With a collision-limit estimate on PBE0-D3(BJ), we obtain for the gas-phase reaction Si(NMe2)3(OSiH3) → Si(NMe2)2(OSiH3) + NMe2 (remark: not checked against measurements) a log10 of the upper-bound first-order rate constant (s⁻¹) in the high-pressure limit at 200 °C of -23.5, a log10 of the upper-bound first-order rate constant (s⁻¹) in the high-pressure limit at 300 °C of -15.9 and a log10 of the upper-bound first-order rate constant (s⁻¹) in the high-pressure limit at 400 °C of -10.6.
Calculations on the gas-phase reaction TeH(vinyl) → TeH + vinyl with a collision-limit estimate on r2SCAN-D4//PBE0-D3(BJ) (remark: not checked against measurements; spin-orbit coupling is treated only roughly) yield a log10 of the upper-bound first-order rate constant (s⁻¹) in the high-pressure limit at 200 °C of -9.0, a log10 of the upper-bound first-order rate constant (s⁻¹) in the high-pressure limit at 300 °C of -4.5 and a log10 of the upper-bound first-order rate constant (s⁻¹) in the high-pressure limit at 400 °C of -1.3.
With a collision-limit estimate on ωB97M(2)//PBE0-D3(BJ), we obtain for the gas-phase reaction [Y(OEt)3]2 → 2 Y(OEt)3 (remark: not checked against measurements) a log10 of the upper-bound first-order rate constant (s⁻¹) in the high-pressure limit at 200 °C of -7.1, a log10 of the upper-bound first-order rate constant (s⁻¹) in the high-pressure limit at 300 °C of -1.7 and a log10 of the upper-bound first-order rate constant (s⁻¹) in the high-pressure limit at 400 °C of 2.0.
Calculations on the gas-phase reaction [AlMe2(vinyl)]2 → 2 AlMe2(vinyl) with a collision-limit estimate on ωB97M-V//PBE0-D3(BJ) (remark: not checked against measurements) yield a log10 of the upper-bound first-order rate constant (s⁻¹) in the high-pressure limit at 200 °C of 8.3, a log10 of the upper-bound first-order rate constant (s⁻¹) in the high-pressure limit at 300 °C of 10.3 and a log10 of the upper-bound first-order rate constant (s⁻¹) in the high-pressure limit at 400 °C of 11.7.
With a collision-limit estimate on ωB97M(2)//PBE0-D3(BJ), we obtain for the gas-phase reaction Zr(NH2)(OMe)3 → Zr(OMe)3 + NH2 (remark: not checked against measurements) a log10 of the upper-bound first-order rate constant (s⁻¹) in the high-pressure limit at 200 °C of -26.3, a log10 of the upper-bound first-order rate constant (s⁻¹) in the high-pressure limit at 300 °C of -18.5 and a log10 of the upper-bound first-order rate constant (s⁻¹) in the high-pressure limit at 400 °C of -13.0.
Calculations on the gas-phase reaction AuMe3(NH3) → AuMe3 + NH3 with a collision-limit estimate on r2SCAN-D4//PBE0-D3(BJ) (remark: not checked against measurements) yield a log10 of the upper-bound first-order rate constant (s⁻¹) in the high-pressure limit at 200 °C of 5.3, a log10 of the upper-bound first-order rate constant (s⁻¹) in the high-pressure limit at 300 °C of 7.4 and a log10 of the upper-bound first-order rate constant (s⁻¹) in the high-pressure limit at 400 °C of 8.9.
With a collision-limit estimate on PBE0-D3(BJ), we obtain for the gas-phase reaction SnCl3(NEt2) → SnCl2(NEt2) + Cl (remark: not checked against measurements) a log10 of the upper-bound first-order rate constant (s⁻¹) in the high-pressure limit at 200 °C of -17.6, a log10 of the upper-bound first-order rate constant (s⁻¹) in the high-pressure limit at 300 °C of -11.5 and a log10 of the upper-bound first-order rate constant (s⁻¹) in the high-pressure limit at 400 °C of -7.2.
With a collision-limit estimate on PBE0-D3(BJ), we obtain for the gas-phase reaction Ta(SiMe3)Cl4 → TaCl4 + SiMe3 (remark: not checked against measurements) a log10 of the upper-bound first-order rate constant (s⁻¹) in the high-pressure limit at 200 °C of -2.2, a log10 of the upper-bound first-order rate constant (s⁻¹) in the high-pressure limit at 300 °C of 1.5 and a log10 of the upper-bound first-order rate constant (s⁻¹) in the high-pressure limit at 400 °C of 4.1.
Calculations on the gas-phase reaction WCl2(OH)4 → WCl(OH)4 + Cl with a collision-limit estimate on ωB97M(2)//PBE0-D3(BJ) (remark: not checked against measurements) yield a log10 of the upper-bound first-order rate constant (s⁻¹) in the high-pressure limit at 200 °C of -11.8, a log10 of the upper-bound first-order rate constant (s⁻¹) in the high-pressure limit at 300 °C of -6.8 and a log10 of the upper-bound first-order rate constant (s⁻¹) in the high-pressure limit at 400 °C of -3.3.
Calculations on the gas-phase reaction Zr(OMe)3(OiPr) → Zr(OMe)2(OiPr) + OMe with a collision-limit estimate on ωB97M-V//PBE0-D3(BJ) (remark: not checked against measurements) yield a log10 of the upper-bound first-order rate constant (s⁻¹) in the high-pressure limit at 200 °C of -31.7, a log10 of the upper-bound first-order rate constant (s⁻¹) in the high-pressure limit at 300 °C of -22.7 and a log10 of the upper-bound first-order rate constant (s⁻¹) in the high-pressure limit at 400 °C of -16.3.
Calculations on the gas-phase reaction IrCp(CO)(PEt3) → IrCp(CO) + PEt3 with a collision-limit estimate on r2SCAN-D4//PBE0-D3(BJ) (remark: not checked against measurements; a ground state's spin is unsure) yield a log10 of the upper-bound first-order rate constant (s⁻¹) in the high-pressure limit at 200 °C of -13.2, a log10 of the upper-bound first-order rate constant (s⁻¹) in the high-pressure limit at 300 °C of -7.3 and a log10 of the upper-bound first-order rate constant (s⁻¹) in the high-pressure limit at 400 °C of -3.2.
With a collision-limit estimate on PBE0-D3(BJ), we obtain for the gas-phase reaction TaCl4Br → TaCl3Br + Cl (remark: not checked against measurements) a log10 of the upper-bound first-order rate constant (s⁻¹) in the high-pressure limit at 200 °C of -21.0, a log10 of the upper-bound first-order rate constant (s⁻¹) in the high-pressure limit at 300 °C of -14.3 and a log10 of the upper-bound first-order rate constant (s⁻¹) in the high-pressure limit at 400 °C of -9.6.
With a collision-limit estimate on CCSD(T)//PBE0-D3(BJ), we obtain for the gas-phase reaction SiH3(SH) → SiH3 + SH (remark: not checked against measurements) a log10 of the upper-bound first-order rate constant (s⁻¹) in the high-pressure limit at 200 °C of -22.6, a log10 of the upper-bound first-order rate constant (s⁻¹) in the high-pressure limit at 300 °C of -15.7 and a log10 of the upper-bound first-order rate constant (s⁻¹) in the high-pressure limit at 400 °C of -10.8.
Calculations on the gas-phase reaction Ir(C5Me5)(C2H4)2 → Ir(C5Me5)(C2H4) + C2H4 with a collision-limit estimate on ωB97M-V//PBE0-D3(BJ) (remark: not checked against measurements) yield a log10 of the upper-bound first-order rate constant (s⁻¹) in the high-pressure limit at 200 °C of -2.9, a log10 of the upper-bound first-order rate constant (s⁻¹) in the high-pressure limit at 300 °C of 0.9 and a log10 of the upper-bound first-order rate constant (s⁻¹) in the high-pressure limit at 400 °C of 3.5.
Calculations on the gas-phase reaction [HfPh4]2 → 2 HfPh4 with a collision-limit estimate on ωB97M(2)//PBE0-D3(BJ) (remark: not checked against measurements) yield a log10 of the upper-bound first-order rate constant (s⁻¹) in the high-pressure limit at 200 °C of 10.2 and a log10 of the upper-bound first-order rate constant (s⁻¹) in the high-pressure limit at 300 °C of 12.4.
Calculations on the gas-phase reaction SnMe3(SH) → SnMe3 + SH with a collision-limit estimate on CCSD(T)//PBE0-D3(BJ) (remark: not checked against measurements) yield a log10 of the upper-bound first-order rate constant (s⁻¹) in the high-pressure limit at 200 °C of -18.5, a log10 of the upper-bound first-order rate constant (s⁻¹) in the high-pressure limit at 300 °C of -12.2 and a log10 of the upper-bound first-order rate constant (s⁻¹) in the high-pressure limit at 400 °C of -7.9.
With a collision-limit estimate on CCSD(T)//PBE0-D3(BJ), we obtain for the gas-phase reaction Ag(hfac)(CNMe) → Ag(hfac) + CNMe (CNMe: methyl isocyanide, hfac: hexafluoroacetylacetonato) (remark: not checked against measurements) a log10 of the upper-bound first-order rate constant (s⁻¹) in the high-pressure limit at 200 °C of 0.8, a log10 of the upper-bound first-order rate constant (s⁻¹) in the high-pressure limit at 300 °C of 3.7 and a log10 of the upper-bound first-order rate constant (s⁻¹) in the high-pressure limit at 400 °C of 5.7.
With a collision-limit estimate on ωB97M(2)//PBE0-D3(BJ), we obtain for the gas-phase reaction [Sr(Me-amd)2]2 → 2 Sr(Me-amd)2 (Me-amd: N,N'-dimethylacetamidinato) (remark: not checked against measurements) a log10 of the upper-bound first-order rate constant (s⁻¹) in the high-pressure limit at 200 °C of -2.3, a log10 of the upper-bound first-order rate constant (s⁻¹) in the high-pressure limit at 300 °C of 1.5 and a log10 of the upper-bound first-order rate constant (s⁻¹) in the high-pressure limit at 400 °C of 4.1.
With a collision-limit estimate on CCSD(T)//PBE0-D3(BJ), we obtain for the gas-phase reaction [Sn(OH)2]2 → 2 Sn(OH)2 (remark: not checked against measurements) a log10 of the upper-bound first-order rate constant (s⁻¹) in the high-pressure limit at 200 °C of 1.5, a log10 of the upper-bound first-order rate constant (s⁻¹) in the high-pressure limit at 300 °C of 4.5 and a log10 of the upper-bound first-order rate constant (s⁻¹) in the high-pressure limit at 400 °C of 6.5.
With a collision-limit estimate on r2SCAN-D4//PBE0-D3(BJ), we obtain for the gas-phase reaction WF6(NH2Me) → WF6 + MeNH2 (remark: not checked against measurements) a log10 of the upper-bound first-order rate constant (s⁻¹) in the high-pressure limit at 200 °C of 11.1, a log10 of the upper-bound first-order rate constant (s⁻¹) in the high-pressure limit at 300 °C of 12.3 and a log10 of the upper-bound first-order rate constant (s⁻¹) in the high-pressure limit at 400 °C of 13.1.
With a collision-limit estimate on PBE0-D3(BJ), we obtain for the gas-phase reaction MoCp(CO)2(NO) → Mo(CO)2(NO) + Cp (remark: not checked against measurements) a log10 of the upper-bound first-order rate constant (s⁻¹) in the high-pressure limit at 200 °C of -32.4, a log10 of the upper-bound first-order rate constant (s⁻¹) in the high-pressure limit at 300 °C of -23.0 and a log10 of the upper-bound first-order rate constant (s⁻¹) in the high-pressure limit at 400 °C of -16.5.
With a collision-limit estimate on CCSD(T)//PBE0-D3(BJ), we obtain for the gas-phase reaction [HfF4]2 → 2 HfF4 (remark: not checked against measurements) a log10 of the upper-bound first-order rate constant (s⁻¹) in the high-pressure limit at 200 °C of 5.7, a log10 of the upper-bound first-order rate constant (s⁻¹) in the high-pressure limit at 300 °C of 7.8 and a log10 of the upper-bound first-order rate constant (s⁻¹) in the high-pressure limit at 400 °C of 9.3.
With a collision-limit estimate on r2SCAN-D4//PBE0-D3(BJ), we obtain for the gas-phase reaction [SrF2]2 → 2 SrF2 (remark: not checked against measurements) a log10 of the upper-bound first-order rate constant (s⁻¹) in the high-pressure limit at 200 °C of -11.6, a log10 of the upper-bound first-order rate constant (s⁻¹) in the high-pressure limit at 300 °C of -6.3 and a log10 of the upper-bound first-order rate constant (s⁻¹) in the high-pressure limit at 400 °C of -2.7.
Calculations on the gas-phase reaction Se(vinyl)Cl → SeCl + vinyl with a collision-limit estimate on r2SCAN-D4//PBE0-D3(BJ) (remark: not checked against measurements) yield a log10 of the upper-bound first-order rate constant (s⁻¹) in the high-pressure limit at 200 °C of -13.1, a log10 of the upper-bound first-order rate constant (s⁻¹) in the high-pressure limit at 300 °C of -7.6 and a log10 of the upper-bound first-order rate constant (s⁻¹) in the high-pressure limit at 400 °C of -3.8.
Calculations on the gas-phase reaction Ta(NEt)(OH)3 → Ta(NEt)(OH)2 + OH with a collision-limit estimate on ωB97M-V//PBE0-D3(BJ) (remark: not checked against measurements) yield a log10 of the upper-bound first-order rate constant (s⁻¹) in the high-pressure limit at 200 °C of -38.4, a log10 of the upper-bound first-order rate constant (s⁻¹) in the high-pressure limit at 300 °C of -28.5 and a log10 of the upper-bound first-order rate constant (s⁻¹) in the high-pressure limit at 400 °C of -21.6.
With a collision-limit estimate on PBE0-D3(BJ), we obtain for the gas-phase reaction WCl3(OiPr)3 → WCl2(OiPr)3 + Cl (remark: not checked against measurements; the functionals disagree widely) a log10 of the upper-bound first-order rate constant (s⁻¹) in the high-pressure limit at 200 °C of -15.1, a log10 of the upper-bound first-order rate constant (s⁻¹) in the high-pressure limit at 300 °C of -9.4 and a log10 of the upper-bound first-order rate constant (s⁻¹) in the high-pressure limit at 400 °C of -5.4.
With a collision-limit estimate on ωB97M-V//PBE0-D3(BJ), we obtain for the gas-phase reaction Cr(C2Me2)(CO)5 → Cr(CO)5 + butyne (C2Me2: 2-butyne, butyne: 2-butyne) (remark: not checked against measurements) a log10 of the upper-bound first-order rate constant (s⁻¹) in the high-pressure limit at 200 °C of 8.0, a log10 of the upper-bound first-order rate constant (s⁻¹) in the high-pressure limit at 300 °C of 9.8 and a log10 of the upper-bound first-order rate constant (s⁻¹) in the high-pressure limit at 400 °C of 11.1.
With a collision-limit estimate on ωB97M-V//PBE0-D3(BJ), we obtain for the gas-phase reaction GeMe → Ge + Me (remark: not checked against measurements) a log10 of the upper-bound first-order rate constant (s⁻¹) in the high-pressure limit at 200 °C of -12.1, a log10 of the upper-bound first-order rate constant (s⁻¹) in the high-pressure limit at 300 °C of -7.3 and a log10 of the upper-bound first-order rate constant (s⁻¹) in the high-pressure limit at 400 °C of -3.8.
Calculations on the gas-phase reaction ZrCpCl3 → ZrCpCl2 + Cl with a collision-limit estimate on ωB97M(2)//PBE0-D3(BJ) (remark: not checked against measurements) yield a log10 of the upper-bound first-order rate constant (s⁻¹) in the high-pressure limit at 200 °C of -32.6, a log10 of the upper-bound first-order rate constant (s⁻¹) in the high-pressure limit at 300 °C of -23.8 and a log10 of the upper-bound first-order rate constant (s⁻¹) in the high-pressure limit at 400 °C of -17.6.
Calculations on the gas-phase reaction Ge(NMe2)3(OH) → Ge(NMe2)3 + OH with a collision-limit estimate on ωB97M(2)//PBE0-D3(BJ) (remark: not checked against measurements) yield a log10 of the upper-bound first-order rate constant (s⁻¹) in the high-pressure limit at 200 °C of -30.1, a log10 of the upper-bound first-order rate constant (s⁻¹) in the high-pressure limit at 300 °C of -21.7 and a log10 of the upper-bound first-order rate constant (s⁻¹) in the high-pressure limit at 400 °C of -15.9.
Calculations on the gas-phase reaction Ru(acac)2(CO)2 → Ru(acac)2(CO) + CO (acac: acetylacetonato) with a collision-limit estimate on ωB97M(2)//PBE0-D3(BJ) (remark: not checked against measurements) yield a log10 of the upper-bound first-order rate constant (s⁻¹) in the high-pressure limit at 200 °C of -1.0, a log10 of the upper-bound first-order rate constant (s⁻¹) in the high-pressure limit at 300 °C of 2.3 and a log10 of the upper-bound first-order rate constant (s⁻¹) in the high-pressure limit at 400 °C of 4.6.
With a collision-limit estimate on CCSD(T)//PBE0-D3(BJ), we obtain for the gas-phase reaction GaEt3(NCMe) → GaEt3 + MeCN (NCMe: acetonitrile) (remark: not checked against measurements) a log10 of the upper-bound first-order rate constant (s⁻¹) in the high-pressure limit at 200 °C of 11.9 and a log10 of the upper-bound first-order rate constant (s⁻¹) in the high-pressure limit at 300 °C of 12.8.